Ge₅Si₅Sn₆ (No. 156), antimony atom occupying a germanium lattice site (SbGe) (site 3 of 5), 1/15 substitution / mBEEF (remark: doubtful: it includes the strain energy of another functional's geometry) / substitution energy: 0.67 eV
AsGa₂In₂P₃(112̄0) slab (No. 156), t_film = 6.0 Å / HSE / surface energy γ: 0.59 J/m^2
H₄Na₂NiO₁₀Se₂ (No. 2), nitrogen atom occupying an oxygen lattice site (NO) (site 4 of 5), 1/20 substitution / r²SCAN / total spin moment per cell: 5 Bohr magnetons / maximum spin magnetic moment on a single atom: 1.715 Bohr magnetons
Al₂CS (No. 122), arsenic atom occupying a sulfur lattice site (AsS), 1/10 substitution / r²SCAN / total spin moment per cell: 1 Bohr magnetons / maximum spin magnetic moment on a single atom: 0.277 Bohr magnetons
As₄MoP₄Ta₃ (No. 8), neutral vacancy on the arsenic sublattice (VAs) (site 2 of 4), 36 atoms per supercell / r²SCAN / average outward breathing displacement of the defect's nearest neighbours: -0.039 Å / maximum atomic displacement in the host lattice: 0.249 Å
FeNi₆(100) slab (No. 139), t_film = 3.7 Å / GGA-PBEsol / surface energy γ: 2.72 J/m^2
Al₁₀NbW (No. 149), cadmium atom occupying an aluminum lattice site (CdAl) (site 2 of 5), 1/40 substitution / r²SCAN / unit-cell parameter a: 4.942 Å / c: 8.885 Å / mean dopant-site bond length (CN = 12): 2.864 Å / ΔV_atom/V_atom: 1.098 %
CGeSi₅Sn (No. 16) / r2SCAN-L / mean density of states in a window of roughly ±0.4 eV centred on EF: 0.152 states/eV per atom
MgSiO3 post-perovskite (Cmcm), Ti substituting for Mg, 1 in 10 / HSE (remark: doubtful: two programs disagree under PBEsol) / maximum spin magnetic moment on a single atom: 1.422 Bohr magnetons
Ag₆Al₆La (No. 12), neutral antisite aluminum on the silver sublattice (AlAg) (site 1 of 3), 26 atoms per supercell / r2SCAN+SOC / mean density of states in a window of roughly ±0.4 eV centred on EF: 0.310 states/eV per atom
Cd₇PbS₈ (No. 38), arsenic atom occupying a sulfur lattice site (AsS) (site 3 of 4), 3.12% As-doped / DD-RSH-CAM / theoretical largest Eg near the Fermi energy: 1.104 eV / theoretical gap between the highest occupied and lowest unoccupied levels: 1.104 eV / total spin moment per cell: 1 Bohr magnetons / maximum spin magnetic moment on a single atom: 0.208 Bohr magnetons
Al₂NbRhRu₂ (No. 99), gold atom occupying a ruthenium lattice site (AuRu) (8-fold site), 1/8 substitution / HSE (remark: doubtful) / substitution energy: 1.26 eV
GaPd₂Y₃ (No. 123), lanthanum atom occupying an yttrium lattice site (LaY) (8-fold site), 1/12 substitution / WC / mean density of states in a window of roughly ±0.4 eV centred on EF: 0.647 states/eV per atom
RbHS (Cmcm) / r²SCAN / unit-cell parameter a: 4.959 Å / unit-cell parameter b: 7.205 Å / c: 8.716 Å
Ca3Ag2Zn (Cmmm), (100) surface, 7.7 Å film / rev-vdW-DF2 (remark: doubtful: it includes the strain energy of another functional's geometry) / surface energy γ: 0.76 J/m^2
BaGeNi(100) slab (No. 62), t_film = 11.7 Å / optB88-vdW / vacuum work function: 2.98 eV
BaBr₂Cd₂Sb₂Sr (No. 10) / GGA-PBEsol / ΔEf: -1.18 eV atom⁻¹
CsTiTe2 (C2/c) / SCAN+rVV10 (remark: doubtful) / average electron effective mass: 1.68 m_0
CrMo₃Ti₂V₁₀ (No. 47) / GGA-PBEsol / longitudinal wave velocity of the polycrystalline aggregate: 5.980 km/s / shear sound speed (polycrystalline): 2.392 km/s / θD from elastic constants: 338.0 K
rock-salt InSe (Fm-3m), W substituting for In, 1 in 16 / r²SCAN (remark: doubtful) / substitution energy: 1.84 eV
AsPd₂Ru₂Sb (No. 115) / MS-B86bl / mean atomic volume: 17.0 Å³/atom
Fe₇Ni₂Pt₃ (No. 10), cobalt atom occupying an iron lattice site (CoFe) (site 4 of 5), 1/14 substitution / HSE / mean density of states in a window of roughly ±0.4 eV centred on EF: 0.265 states/eV per atom / spin polarization near the Fermi level: -38.26 % / maximum spin magnetic moment on a single atom: 3.479 Bohr magnetons
GeRu₃ (No. 194) / GGA-PBEsol / ΔEf: 0.11 eV atom⁻¹
As₄Zr₇ (No. 2) / HSE / mean density of states in a window of roughly ±0.4 eV centred on EF: 0.495 states/eV per atom